Ca2LaZn6 [P6/mmm]
functional: DFT (r2SCAN)
free-carrier plasma energy without interband screening: 4.55 eV
lowest of the three principal unscreened plasma energies: 3.99 eV
position of the lowest plasmon resonance: 11.94 eV
plasmonic figure of merit −ε′/ε″ at 633 nm: 1.8
percentage of solar radiation absorbed by an opaque slab: 25 %
fraction of daylight transmitted by a 10-nm-thick film: 43 %

PdRh3Se8 [C2/m]
functional: r²SCAN+rVV10
ε_2^inter(0.5 eV): 36
ε_2^inter(0.75 eV): 36
ε_2^inter(1 eV): 38
ε_2^inter(1.25 eV): 24
ε_2^inter(1.5 eV): 18
ε_2^inter(2 eV): 18

YNpCl6 [C2]
functional: r²SCAN+rVV10
E_f: -2.53 eV/atom

Mn3NpO6F2 [C2/m]
functional: r²SCAN+U
hole effective mass along the b axis: 1.7 m_e
hole effective mass m_h* at 7° from [001]: 2.7 m_e
effective mass of holes at 7° to the bc-plane normal: 12 m_e

MgGaTe3 [P21/m]
functional: r²SCAN+rVV10
DOS at E_F: 0.16 per eV per atom

Hf4IrPd3 [Pm]
functional: DFT (r2SCAN)
Hf 5d contribution to N(E_F) in states per eV per Hf atom: 0.93
Ir 5d contribution to N(E_F) in states per eV per Ir atom: 0.16
Pd 4d contribution to N(E_F) in states per eV per Pd atom: 0.13

CaNiAgGe2 [I-4m2]
functional: DFT (r2SCAN)
Ca 3d contribution to N(E_F) in states per eV per Ca atom: 0.38
Ni 3d contribution to N(E_F) in states per eV per Ni atom: 0.93
Ag 4d contribution to N(E_F) in states per eV per Ag atom: 0.11
Ge 4s contribution to N(E_F) in states per eV per Ge atom: 0.044
Ge 4p contribution to N(E_F) in states per eV per Ge atom: 0.47

Y4Nb2Al3C3 [C2/c]
functional: DFT (r2SCAN)
closest Nb–C contact distance: 2.14 Å
closest Y–C contact distance: 2.49 Å
closest Al–Al contact distance: 2.61 Å

Y2Rh3GaSi4 [P-4m2]
functional: DFT (r2SCAN)
volume: 16.7 Å3/atom

Zr2MoRh [Fm-3m]
functional: DFT (r2SCAN)
average partial charge on zirconium by Bader partitioning: 1.35 e
average partial charge on molybdenum by Bader partitioning: -0.98 e
average partial charge on rhodium by Bader partitioning: -1.71 e

Mg3Rh4Al [P4/mmm]
functional: DFT (r2SCAN)
ρλ along the worst axis: 15.2 ×10⁻¹⁶ Ω m²

AgAu2 [Cmcm]
functional: DFT (r2SCAN)
DOS at E_F: 0.25 per eV per atom

Zr3TiPd2 [P4mm]
functional: DFT (r2SCAN)
DOS at E_F: 0.67 per eV per atom

HgFePuO6 [P-31c]
functional: r²SCAN+U
electron effective mass: 2.00 m_e

Ca2RuRhGe2 [P-4m2]
functional: DFT (r2SCAN)
average interband ε₂ between 800 and 2500 nm: 16

Y2RhGa3 [P63/mmc]
functional: DFT (r2SCAN)
ε_2^inter(3 eV): 16
ε_2^inter(5 eV): 8.6

HgCr4Se8 [F-43m]
functional: DFT (r2SCAN)
N(E_F) with SOC: 0.23 per eV per atom

La2Pd3CuSb4 [P-4m2]
functional: DFT (r2SCAN)
average partial charge on lanthanum by Bader partitioning: 1.60 e
average partial charge on palladium by Bader partitioning: -0.76 e
average partial charge on copper by Bader partitioning: -0.11 e
average partial charge on antimony by Bader partitioning: -0.21 e

RaLaF5 [C2/c]
functional: DFT (r2SCAN)
computed bandgap energy: 7.46 eV

La4AgAuN [Cmcm]
functional: DFT (r2SCAN)
ε_2^inter(3 eV): 6.5
ε_2^inter(5 eV): 6.6

C32H26Mn2N4O10 [P-1]
functional: r²SCAN+rVV10 shifted to the HSE06 gap
refractive index at 589 nm for light polarized at 28° to a: 1.56
refractive index at 589 nm at 48° to the c axis: 1.90
index of refraction at 51° to the b-axis for a wavelength of 589 nm: 2.05

LiNbBr6 [R-3]
functional: r²SCAN+rVV10
energy separation ΔE to the next valence band: 0.03 eV

Ba4RhSn [C2/c]
functional: DFT (r2SCAN)
closest Ba–Rh contact distance: 3.20 Å
closest Ba–Sn contact distance: 3.57 Å

CdPtRh2O6 [Cmmm]
functional: DFT (r2SCAN)
net magnetization: 0.15 T
P(E_F): -62 %